When Ni on the Mg site in magnesium oxide (MgO) (space group #225) (defect charge +2, concentration 1e20 cm⁻³, carrier-phonon scattering not included) is calculated with PBEsol (partly with r2SCAN force constants) + T-matrix and Boltzmann transport (remark: the same calculation in r2SCAN missed its lab check on dopants that give free carriers), the mean rate of pure mass-difference scattering of phonons by defects at 2 THz is 0.24 ns⁻¹, the mean rate of pure mass-difference scattering of phonons by defects at 3 THz is 1.7 ns⁻¹, the mean rate of pure mass-difference scattering of phonons by defects at 4 THz is 9.1 ns⁻¹, the mean rate of pure mass-difference scattering of phonons by defects at 6 THz is 140 ns⁻¹, the mean rate of pure mass-difference scattering of phonons by defects at 8 THz is 34 ns⁻¹ and the mean rate of pure mass-difference scattering of phonons by defects at 12 THz is 17 ns⁻¹. When Sc on the Ga site in indium gallium zinc oxide (ZnInGaO₄) (space group #160) (ordered structure, neutral charge state, defect concentration 1×10²⁰ cm⁻³) is calculated with HSE06 (partly with r2SCAN force constants) + T-matrix and Boltzmann transport (remark: the same calculation in r2SCAN missed its lab check; the real, disordered material conducts heat much less well), the mean rate of pure mass-difference scattering of phonons by defects at 0.5 THz is 0.00066 ns⁻¹, the mean rate of pure mass-difference scattering of phonons by defects at 1 THz is 0.010 ns⁻¹, the mean rate of pure mass-difference scattering of phonons by defects at 1.5 THz is 0.052 ns⁻¹, the mean rate of pure mass-difference scattering of phonons by defects at 2 THz is 0.15 ns⁻¹, the mean rate of pure mass-difference scattering of phonons by defects at 3 THz is 0.24 ns⁻¹ and the mean rate of pure mass-difference scattering of phonons by defects at 4 THz is 1.4 ns⁻¹.